trigonal AlSiCN (space group P3m1) was studied in G₀W₀@r²SCAN, where its calculated spin-orbit-corrected G0W0 minimum direct gap equals 5.86 eV and its calculated difference between the direct and fundamental band gaps (G0W0+SOC) equals 0.94 eV.